Simulation summary

C16H4Cl4N4 in P-1 / HSE06+D3 / lattice constant a: 5.845 Å / lattice constant b: 6.168 Å / lattice constant c: 10.66 Å / density: 1.775 g/cm³ / mean distance to the nearest neighbour: 1.314 Å
trigonal SrH₂S₂ in No. 164 / r2SCAN+rVV10 / volume: 22 Å³/atom
trigonal Sb₂Ga₂NAs₃ in No. 156 / r²SCAN / density: 5.114 g/cm³ / mean distance to the nearest neighbour: 2.424 Å / lattice constant a: 3.666 Å / lattice constant c: 17.34 Å / mean distance from the Sb site to its first shell of neighbours: 2.835 Å
Ni2AgCu3Al2 in R3m / SevenNet-l3i5 (machine-learned potential) / volume: 13 Å³/atom
orthorhombic Sr₂PdLiAs₂ in No. 38 / SCAN+rVV10 / density of states within about 0.4 eV of the Fermi level: 0.479 states/eV per atom
trigonal CuLi₂IrH₆ in No. 164 / LDA / energy of formation: -0.4 eV/atom
InGa5N3As3 in Pmm2 / SevenNet-0 (machine-learned potential) / volume: 18 Å³/atom
orthorhombic La₂Pt in No. 62 / r²SCAN / density of states within about 0.4 eV of the Fermi level: 0.947 states/eV per atom
Bi2RuFeO6 in P4/mmm / HSE / net moment: 0.6 μB/atom
monoclinic RuAsSe in No. 4, (001)-plane biaxial strain: +2% / HSE / lattice constant a: 6.181 Å / lattice constant b: 6.177 Å / lattice constant c: 6.118 Å / density: 7.912 g/cm³ / mean distance to the nearest neighbour: 2.437 Å / shortest distance from Se to its first shell of neighbours: 2.410 Å; vs lab value: unstrained RuAsSe (arsenopyrite type, P21/c): density 8.11 g/cm³ (298 K, X-ray density)
rhombohedral WS₂ in No. 166 / r2SCAN+SOC / density of states within about 0.2 eV of the Fermi level: 0.359 states/eV per atom / mean Fermi velocity: 4.388 10⁵ m/s
TiCoNiAl in P4222 / MACE-MPA-0 (machine-learned potential) / energy of formation: -0.5 eV/atom
cubic TaFe₂ in No. 227 / GGA-PBEsol / lowest optical phonon at the zone centre (negative if imaginary): 134.0 cm⁻¹
tetragonal Hf₄TiBN₄ in No. 87 / MACE-MPA-0 (machine-learned potential) (remark: without LO-TO splitting) / top optical phonon: 605 cm-1
tetragonal PdS, +2.4% [100] uniaxial strain / r²SCAN / energy relative to the unstrained cell: 3.326 meV/atom / uniaxial stress, positive in tension: 2.619 GPa
monoclinic ordered GaP₀.₂₅As₀.₂₅Sb₀.₅ in No. 8, +4.5% shear, axes [001] and [010] / r²SCAN / mean distance to the nearest neighbour: 2.455 Å / shortest distance from P to its first shell of neighbours: 2.359 Å / longest distance from P to its first shell of neighbours: 2.503 Å
monoclinic ordered MgHfPt₂Sb₀.₅As₁.₅ in No. 5, (001)-plane biaxial strain: -1.6% / r²SCAN / energy relative to the unstrained cell: 6.495 meV/atom / mean in-plane stress, positive in tension: -3.417 GPa
rhombohedral KYIn₂Cl₆ in No. 146, +3% shear, axes [11̄00] and [0001] / DD-RSH-CAM / calculated band gap: 5.8 eV
rhombohedral Sr₄HgPb₂ in No. 166 / r²SCAN / elastic constant C13: 15.28 GPa / elastic constant C33: 52.92 GPa / elastic constant C44: 20.80 GPa / Poisson's ratio (Hill average): 0.213 / longitudinal speed of sound in a polycrystal: 3.003 km/s / transverse speed of sound in a polycrystal: 1.813 km/s
tetragonal HfSi₅N₈ in No. 82, (001)-plane biaxial strain: +3% / HSE / volume: 11 Å³/atom
orthorhombic ordered Zn₀.₇₅Hg₀.₂₅S₀.₇₅Se₀.₂₅ in No. 38 / Stillinger-Weber (force field) (remark: without LO-TO splitting) / top optical phonon: 445 cm-1
Ti4C2PSe in P-6m2 / BEEF-vdW / density of states within about 0.2 eV of the Fermi level: 0.427 states/eV per atom
tetragonal Co₃Al₂Si in No. 123, (100)-layered antiferromagnetic order / mBEEF / net moment: 0.0 μB/atom
orthorhombic TaGeW₂Si₂ in No. 38, at 15 gigapascals / GGA-PBEsol / density of states within about 0.2 eV of the Fermi level: 0.552 states/eV per atom
tetragonal CrCo₃ in No. 139 / MEAM (force field) / bulk modulus: 194 GPa
MnCo2Ni in P4/mmm / PET-OMat-S (machine-learned potential) (remark: not the ground state) / lowest optical phonon at the zone centre (negative if imaginary): 161.7 cm⁻¹
SnGe in C2/m, +0.8% biaxial strain in the (001) plane / PET-MAD-S 1.6 (machine-learned potential) / volume: 29 Å³/atom
triclinic C₂₈H₂₆N₄S₄ in No. 2, at 3 gigapascals / HSE06+D3(BJ) (remark: doubtful: the cell isn't fully relaxed) / calculated smallest direct gap: 1.176 eV
rhombohedral In₂Ga₅P₇ in No. 160 / GGA-PBEsol / calculated smallest direct gap: 0.861 eV
monoclinic Pd₅NiGe₄ in No. 6, -1.5% [100] uniaxial strain / GGA-PBEsol / volume: 15 Å³/atom
trigonal Ba₂NiAg₃Si₂ in No. 156 / optB86b-vdW (remark: doubtful: it includes the strain energy of another functional's geometry) / energy of formation: -0.2 eV/atom
tetragonal Mo₂Al₃ in No. 139, (001)-plane biaxial strain: -2.4% / LDA / density of states within about 0.2 eV of the Fermi level: 0.600 states/eV per atom